{"compound": "gas-phase reaction PbCl3 → PbCl2 + Cl", "method": "PBE0-D3(BJ)", "Pb-Cl internuclear distance to the outgoing ligand in the undissociated reactant [Å]": 2.444, "total Mayer-Wiberg bond order to the leaving ligand": 0.83, "relaxed force constant of the breaking bond [N/m]": 157, "Bader charge of the leaving ligand in the reactant [e]": -0.46, "bond snapping energy (electronic, unrelaxed fragments) [kJ mol⁻¹]": 126}